DFT results

AlBP2 (P3m1) was studied in PET-OMAD-S (machine-learned potential), where its volume equals 16 Å³/atom.